Computed values

Crystal	Case	Functional	Result
saddle point for breaking the Sn-O bond of the Sn(OH)3-OSn(OH)3 cluster (SnO2 model) by the OH⁻ anion in water	3 further explicit waters, etchant at 1 mol/L, hydrolysis; at this point: Sn-O breaks	ωB97M-V/SMD//B3LYP-D4	Sn-O Wiberg bond order (bond to the leaving group) 0.04
the third transition state in the aqueous cleavage of the Sn-O bond of Sn(OH)3-OSn(OH)3 (a cluster model of SnO2) by HF2⁻	6 further explicit waters, etchant at 1 mol/L, a path on which the metal first binds the new group; at this point: H transfer	ωB97M-V/SMD//B3LYP-D4	Sn-O Wiberg bond order (bond to the leaving group) 0.28; intrinsic atomic orbital charge on the central Sn 2.00 e; intrinsic atomic orbital charge on the leaving O -0.75 e
first transition state in the aqueous cleavage of the Sn-O bond of Sn(OH)3-OGa(OH)2(H2O) (a cluster model of an oxide of In, Ga, Zn or Sn, such as IGZO or ITO) by H2O2 (keeping its O-O bond)	3 further explicit waters, etchant at 1 mol/L, a path on which the metal first binds the new group; at this point: Sn-O forms	ωB97M-V/SMD//B3LYP-D4	Sn-O Wiberg bond order (bond to the leaving group) 0.39; intrinsic atomic orbital charge on the leaving O -0.83 e
Sn(OH)F2-OSn(OH)3 cluster model of SnO2 at the first transition state of tin–oxygen bond scission by HF2⁻ in water	3 further explicit waters, etchant at 1 mol/L, a path on which the metal first binds the new group; at this point: Sn-F forms and H transfer	ωB97M-V/SMD//B3LYP-D4	Sn-O Wiberg bond order (bond to the leaving group) 0.42; intrinsic atomic orbital charge on the central Sn 2.07 e; intrinsic atomic orbital charge on the leaving O -0.86 e; Sn-F Wiberg bond order (forming bond) 0.04
Sn(OH)3-OSn(OH)3 cluster model of SnO2 at the first transition state of tin–oxygen bond scission by H2PO4⁻ in water	3 further explicit waters, etchant at 1 mol/L, a path on which the metal first binds the new group; at this point: Sn-O forms	ωB97M-V/SMD//B3LYP-D4	Sn-O Wiberg bond order (forming bond) 0.04
second transition state of Sn-O bond rupture in the wet etching of SnO2 by aqueous HF2⁻ (cluster model Sn(OH)3-OSn(OH)3)	no further explicit waters, etchant at 1 mol/L, a path on which the metal first binds the new group; at this point: Sn-F forms	ωB97M-V/SMD//B3LYP-D4	Sn-O Wiberg bond order (bond to the leaving group) 0.76; intrinsic atomic orbital charge on the central Sn 2.04 e; intrinsic atomic orbital charge on the leaving O -1.03 e; Sn-F Wiberg bond order (forming bond) 0.05